Calculated properties

With r²SCAN, we obtain for orthorhombic MgSiN2 in Pna21 a magnetic moment of 0.00 μ_B/atom.
Calculations on tetragonal Cd9F14PbTe6Tl6 in I-4m2, No. 119 with r2SCAN+rVV10 yield a magnetic moment of 0.00 μ_B/atom.
With r²SCAN, we obtain for monoclinic FN3Ta2 in C2/m, No. 12 a magnetic moment of 0.00 μ_B/atom.
With r²SCAN, we obtain for trigonal C2Ta3 in P-3m1, No. 164 a magnetic moment of 0.00 μ_B/atom.
Calculations on rhombohedral C3Hf4N in R-3m, No. 166 with r²SCAN yield a magnetic moment of 0.00 μ_B/atom.
With r²SCAN, we obtain for tetragonal Al3Os4Ta in I4/mmm, No. 139 a magnetic moment of 0.00 μ_B/atom.
With r²SCAN, we obtain for rhombohedral Bi2Mg4O9 in R-3c, No. 167 a magnetic moment of 0.00 μ_B/atom.
Calculations on rhombohedral B2Cr in R-3m, No. 166 with r²SCAN (remark: the magnetic order is undecided) yield a magnetic moment of 0.00 μ_B/atom.
Calculations on hexagonal InOSc3 in P6_3/mmc, No. 194 with r²SCAN yield a magnetic moment of 0.31 μ_B/atom.
With r2SCAN+rVV10, we obtain for In4ClF3 in R3 a magnetic moment of 0.00 μ_B/atom.
Calculations on cubic Ni3Si in Pm-3m, No. 221 with r²SCAN yield a magnetic moment of 0.00 μ_B/atom.
With r²SCAN, we obtain for trigonal Al28O45Ti3 in P321, No. 150 a magnetic moment of 0.00 μ_B/atom.
With r²SCAN, we obtain for pyrochlore Hf2O7Y2 a magnetic moment of 0.00 μ_B/atom.
With r²SCAN, we obtain for hexagonal GaIr4Pr in P6/mmm, No. 191 (remark: 4f moments left out) a magnetic moment of 0.00 μ_B/atom.
With r²SCAN, we obtain for rock salt SbSc in Fm-3m, No. 225 a magnetic moment of 0.00 μ_B/atom.
Calculations on cubic Mg13Rb in Fm-3c, No. 226 with r²SCAN yield a magnetic moment of 0.00 μ_B/atom.
With r²SCAN, we obtain for Be2TeSe in I-42d a magnetic moment of 0.00 μ_B/atom.
Calculations on tetragonal GeTi2 in I4/mcm, No. 140 with r²SCAN yield a magnetic moment of 0.00 μ_B/atom.
With r²SCAN, we obtain for tetragonal S2Si a magnetic moment of 0.00 μ_B/atom.
With r²SCAN, we obtain for trigonal C6Pb2Ta7 in P-3m1, No. 164 a magnetic moment of 0.00 μ_B/atom.
With r²SCAN, we obtain for rhombohedral CoNiSi4 in R-3m, No. 166 a magnetic moment of 0.00 μ_B/atom.
Calculations on Nb2PS in Imm2 with r²SCAN yield a magnetic moment of 0.00 μ_B/atom.
With r²SCAN, we obtain for TaVC in Pnma a magnetic moment of 0.00 μ_B/atom.
With r²SCAN, we obtain for tetragonal ordered ZnTe0.25S0.75 in I-42m, No. 121 a magnetic moment of 0.00 μ_B/atom.
With r²SCAN, we obtain for Hf2OsZn in P4/mmm a magnetic moment of 0.00 μ_B/atom.
With r²SCAN, we obtain for Ti2Si in I4/mcm a magnetic moment of 0.00 μ_B/atom.
With r²SCAN, we obtain for WO3 in P31m a magnetic moment of 0.00 μ_B/atom.
With r²SCAN, we obtain for Ti3Si in Pnma a magnetic moment of 0.00 μ_B/atom.
With r²SCAN, we obtain for hexagonal C2GaHfW2 in P6_3/mmc, No. 194 a magnetic moment of 0.00 μ_B/atom.
With r²SCAN, we obtain for hexagonal Hf5Ti4 in P6_3/mcm, No. 193 a magnetic moment of 0.00 μ_B/atom.
With r²SCAN, we obtain for hexagonal B4TaZr in P6/mmm, No. 191 a magnetic moment of 0.00 μ_B/atom.
Calculations on Be2HfF8 in P4/nnc with r2SCAN0 yield a magnetic moment of 0.00 μ_B/atom.